| crystal | symmetry | case | method | remark | result |
|---|---|---|---|---|---|
| alpha-quartz silicon dioxide | - | P–H defect pair (P_Si–Hᵢ), charge +1, spin 1/2, about C1 symmetry, nucleus: O with 1 P at 1.55 Å and 1 Si at 1.69 Å, 1.55 Å from the atom with the most spin | r2SCAN on HSE06 geometries | this charge is never the stable one | quadrupole coupling eQVzz/h of ¹⁷O -6.40 MHz; net spin on the atom (in its Voronoi cell) 0.105 electrons |
| interstitial carbon within the layer of free-standing single-layer 2H-MoS₂ | - | - | r2SCAN+rVV10 | the same atoms are lower as another defect; not checked against measurements | formation energy when neutral (from graphite) 4.95 eV |
| Cl_O in the W(110)/a-Al₂O₃/W(110) stack with 6.2 excess O per nm² | - | 1.8 Å from the electrode's outer plane at interface 1, at a site bonded to 1 Al + 3 W, 8.8×10¹³ per cm² | LAK | one site in one model; the defect moves or rebonds away from this site; includes a wider rearrangement of the stack; another form of the defect shifts it differently; only its sign was checked against measurements | shift of the electron barrier (positive if the effective work function rises) 0.84 eV |
| gaseous Zn(OH)(Me-amd) | - | name: (N,N'-dimethylacetamidinato)(hydroxo)zinc | ωB97M-V without VV10//ωB97X-D3(BJ) | not checked against measurements | mean static electronic polarizability 14.0 Å³ |
| 0.25 ML O(fcc)/Ir(111)-(2×2) | - | F atom (bonded to Mo, and to Ir of the surface; one of 2 alike) of intact adsorbed MoF6, coverage 0.98 per nm² | RPBE ΔSCF on r2SCAN+rVV10 geometries | its lab check passed, but had no case like this; partly dissociated, with a bond stretched by over 18%; a bond of the surface opens | core-level F 1s binding energy (from the Fermi level, calibrated to one measured line) 682.86 eV |
| T-phase (P42/nmc) ZrO₂ (100) film with 8 layers of metal ions and vacuum on both sides | - | indexed on a 3.6 × 3.6 × 5.2 Å cell, with 1 HF taken up on each face per 37 Å² cell | PBEsol on r2SCAN+rVV10 geometries | not checked against measurements; rough, as the bare film leaves this phase | energy change from the bare film (per HF taken up, negative if favorable) -1.795 eV |
| [Hf(SO₄)(OH)₂(H₂O)₃] (solvent: water) | - | distorted octahedral, singlet, ligand bound by 1 sulfuryl O; ligand, in any protonation state: sulfate | B3LYP-D4/C-PCM with no outer waters | - | highest harmonic wavenumber 3857 cm-1 |
| 3C-silicon carbide | - | Zn interstitial (Znᵢ) | r2SCAN | - | Bader charge of the Zn atom (defect charge +2) 0.86 e |
| gaseous SeH(NEtMe) | - | name: (ethylmethylamido)hydridoselenium | ωB97X-D3(BJ) | - | Se-H distance (center to ligand) 1.485 Å; Se-N distance 1.836 Å; H-Se-N angle 98 degrees |
| the reaction Ru(CH3)F4* → RuF4* + CH3* on Ru(0001) | - | - | r2SCAN+rVV10//rev-vdW-DF2 | the same calculation in rev-vdW-DF2 missed its lab check; further bonds break past the saddle | activation barrier from the adsorbed reactant 0.21 eV |
| zinc-blende GaAs | F-43m | Bi on Ga's site | r2SCAN with HSE06 band edges | a charge may not be stable | highest stable charge 2 e |
| cristobalite-like germanium diselenide | No. 122 | F atom occupying a Se lattice site (F_Se), in the growth that favours it most, with chemical potentials relative to the elements of -3.32 eV for F and -0.42 eV for Se | r2SCAN+rVV10 with HSE06 band edges | not checked against measurements | formation energy with Fermi level at valence band top (charge +1) 0.26 eV; formation energy with Fermi level at valence band top (charge -1) 2.36 eV |
| shorted FeCAP made of (001)-oriented Pca21 Hf₀.₅Zr₀.₅O₂ and W(110) electrodes | - | 8 cation planes thick, ordered alloy, bcc W strained to fit the film, abrupt single-domain model, polarization counted from cubic fluorite, with 1/6 O added for each outermost cation at its top interface, polarized away from the top interface | RPBE on r2SCAN+rVV10 geometries | not checked against measurements; includes any change in the interface's reconstruction | energy change from the stoichiometric interface (relative to O2 at 0 K, uncorrected) -3.48 eV per O added |
| otherwise H-saturated Si(110) | - | reaction GeH2(g) → GeH2* (addition to dangling bonds; the Ge atom bridges the two sites) at two bonded surface atoms (bare Si and bare Si), 1.25 nm² cell | r2SCAN+rVV10 | not checked against measurements | reaction energy (from the separated reactants to the product) -2.92 eV |
| Si2N2O | Cmc21 | C on N's site, charge +1, atom: N with 3 Si at 1.72 to 1.76 Å, 2.8 Å from the defect | HSE06 ΔSCF on r2SCAN geometries | such values missed their lab check; less sure, as charge may have moved towards the hole | core-level N 1s binding-energy shift (relative to the perfect crystal) 0.79 eV |
| gold (Au) | No. 225 | Ag solute–vacancy exchange jump into a neighboring Au site, 2.92 Å jump with fractional vector 0, 0.5, 0.5 | RPBE | not checked against measurements | energy barrier 0.45 eV |
| H-adatom-decorated Co_W in isolated 1L 2H-WS₂ | - | - | HSE06 | a hybrid suits the metal reservoir poorly; not checked against measurements | formation energy when neutral (from hcp Co, H2 gas and bcc W) 3.96 eV |
| dissociation of adsorbed SiF₃CH₃ into adsorbed SiF₂CH₃ and an adsorbed F atom on Si-terminated MnP-type RhSi(011) (axes b < a < c) | - | - | RPBE//rev-vdW-DF2 | not checked against measurements | reaction energy (each species adsorbed separately) -0.35 eV |
| one Ne atom on free-standing monolayer h-BN with a triangular nine-atom hole (six B and three N) whose 9 rim atoms each carry one H | - | - | RPBE-D3(0) on r2SCAN+rVV10 geometries | r2SCAN+rVV10 missed its lab check on the few such cases measured | adsorption energy (in its physisorption well, negative if bound) -0.075 eV |
| amorphous oxide with a metal composition of In:Ga:Zn = 10:1:1 | - | O atom (bonded to 3 In and 1 Ga; to 2 In and 1 Ga without the defect; 3.93 Å from the defect) at interstitial H (charge +1; as a hydroxyl; nearest metals In at 2.5 Å, In at 2.6 Å, In at 2.8 Å, In at 2.9 Å and In at 2.9 Å) | r2SCAN | such values missed their lab check; a learned potential made the glass; the structure isn't a minimum in HSE06; includes a lasting rearrangement of the glass | quadrupole coupling C_Q of ¹⁷O 2.67 MHz; field-gradient asymmetry η 0.59 |
| isolated neutral V–Xe atom pair | - | lowest electronic state found, head-on collision, by centre-of-mass energy | scalar-relativistic r2SCAN | not checked against measurements | distance of closest approach (at 300 eV) 0.876 Å; distance of closest approach (at 1000 eV) 0.617 Å; distance of closest approach (at 3000 eV) 0.4354 Å |
| AlMe2Cl on clean Nb(110) | - | coverage 0.81 per nm², reacted: split into AlCH3 (on Nb), CH3 (on Nb) and Cl (on Nb), 1 Al-C and 1 Al-Cl bonds opened | r2SCAN+rVV10 | this method missed its lab check; counts from the monomer, though the vapour can be largely dimers; other products may be lower | reactive adsorption energy from the gas (negative if exothermic) -3.64 eV |
| unmodified tungsten (110) | - | ordered monolayer of the amine C6H7N (R-NH2 → RNH2*, R = phenyl), 4.72 molecules per nm², 2 per cell | optB88-vdW on rev-vdW-DF2 geometries | not checked against measurements; noisy by about 0.05 eV | work function of the uncoated surface 5.06 eV |
| wurtzite ZnO | P63mc | N on O's site, charge +2, spin 1/2, about Cs symmetry, nucleus: Zn with 4 O at 1.97 to 1.99 Å, 5.01 Å from the atom with the most spin, mean of 2 alike | PBEsol on HSE06 geometries | this charge is never the stable one | quadrupole coupling eQVzz/h of ⁶⁷Zn 3.21 MHz; net spin on the atom (in its Voronoi cell) 0.003 electrons |